## low-density amorphous structure of InGaZnO4 at 5.24 grams per cubic centimetre, O atom (of a hydroxyl; neighbours In at 2.12 Å (which has 5 O), Zn at 2.19 Å (5 O), In at 2.32 Å (5 O); H at 0.967 Å; 0.97 Å from the defect) at interstitial H (charge -1; as a hydroxyl; nearest metals Zn at 2.4 Å, In at 2.7 Å, Zn at 2.8 Å, In at 2.9 Å and In at 2.9 Å)
LAK ΔSCF on r2SCAN geometries results
remark: a learned potential made the glass; it may ionize in a larger cell; metals trap two of the electrons, and in HSE06 such forms are almost never as stable as charge +1; without the cell's charged background, about 0.2 eV higher per unit of positive charge
O 1s core-level shift (CLS) from the mean O binding energy in the pristine film: 1.47 eV